{"formula": "Sr2GeS4", "sg": "Ama2", "xc": "DFT-HSE06", "theoretical E_g [eV]": 3.75}
{"formula": "MgRhCuAu", "sg": "F-43m", "xc": "DFT-r2SCAN", "orbital-resolved DOS at E_F for Rh 4d (eV⁻¹ per Rh atom)": 0.33, "orbital-resolved DOS at E_F for Cu 3d (eV⁻¹ per Cu atom)": 0.12, "orbital-resolved DOS at E_F for Au 5d (eV⁻¹ per Au atom)": 0.025}
{"formula": "AgSc2Y", "sg": "P4mm", "xc": "DFT-r2SCAN", "L* value": 76, "CIELAB a*": 2, "CIELAB b*": 4, "CIE 1976 a,b chroma": 5}
{"formula": "Ga2Ni21B6", "sg": "Fm-3m", "xc": "DFT-r2SCAN", "mean Bader charge on nickel atoms [e]": 0.03, "mean Bader charge on gallium atoms [e]": 0.55, "mean Bader charge on boron atoms [e]": -0.29}
{"formula": "CrTl4Se4", "sg": "C2/m", "xc": "r2SCAN+rVV10", "volume [Å³/atom]": 26.1}
{"formula": "Ba2FeScO5", "sg": "P21/m", "xc": "DFT-HSE06", "theoretical E_g [eV]": 4.02}
{"formula": "Ca4AgAu3", "sg": "I4/mmm", "xc": "DFT-r2SCAN", "wavelength of the dip in R(λ) [nm]": 630, "reflectance R(λ_dip) [%]": 49}
{"formula": "ReCa2NaN4", "sg": "Pmn2_1", "xc": "DFT-r2SCAN", "volume [Å³/atom]": 16.3}